First-principles data

compound, space group, functional, Abbe number
C15H10O2, "P-1, No. 2", r²SCAN+rVV10 shifted to the HSE06 gap, 4.3
Sr2CuO3 (distrontium copper trioxide), "Immm, No. 71", r²SCAN shifted to the HSE06 gap, 9.3
BaCu2O3, "Cmmm, No. 65", r²SCAN shifted to the HSE06 gap, 8.1
C8H8OS2, P-1, r²SCAN+rVV10 shifted to the HSE06 gap, 4.5
CsRbCl6, "P2/m, No. 10", r²SCAN+rVV10 shifted to the HSE06 gap, 16
C14H10FNOS, "P-1, No. 2", r²SCAN+rVV10 shifted to the HSE06 gap, 10
C11H14ClN3O3S, "P-1, No. 2", r²SCAN+rVV10 shifted to the HSE06 gap, 5.5
Ba2CaF8, "Cm, No. 8", r²SCAN shifted to the HSE06 gap, 9.5
FrBrCl2, R-3m, r²SCAN+rVV10 shifted to the HSE06 gap, 19
C26H32F2S2, "P-1, No. 2", r²SCAN+rVV10 shifted to the HSE06 gap, 6.2
C22H10Br2F4, "P-1, No. 2", r²SCAN+rVV10 shifted to the HSE06 gap, 7.7
C6H5NO7PbS, "P-1, No. 2", r²SCAN+rVV10 shifted to the HSE06 gap, 7.1
C12H12O4, P21, r²SCAN+rVV10 shifted to the HSE06 gap, 7.1
C19H13N3, "P-1, No. 2", r²SCAN+rVV10 shifted to the HSE06 gap, 11
C28H34N4O4, P-1, r²SCAN+rVV10 shifted to the HSE06 gap, 11
C22H30O4S2Si2, "P-1, No. 2", r²SCAN+rVV10 shifted to the HSE06 gap, 7.9
C18H14BrNO2, P-1, r²SCAN+rVV10 shifted to the HSE06 gap, 6.8
Au(AsF6)F, "P21/c, No. 14", r²SCAN+rVV10 shifted to the HSE06 gap, 4.7
C16H11OCl, "P1, No. 1", r²SCAN+rVV10 shifted to the HSE06 gap, 7.5
C10H9NO4, "P-1, No. 2", r²SCAN+rVV10 shifted to the HSE06 gap, 8.4
KGaBr6, "P1, No. 1", r²SCAN+rVV10 shifted to the HSE06 gap, 12
C15H10Cl2N2O2, P-1, r²SCAN+rVV10 shifted to the HSE06 gap, 4.2